formula & symmetry & functional & elastic stiffness constant C44 [GPa] & ν_H & polycrystalline longitudinal elastic wave velocity v_l [km/s] & transverse sound velocity v_t of the polycrystalline aggregate [km/s] & Θ_D (elastic) [K] \\
\hline
Ti4CoCu3 & I4mm & EAM (force field) & 75.94 & 0.371 & 4.978 & 2.254 & 309.1 \\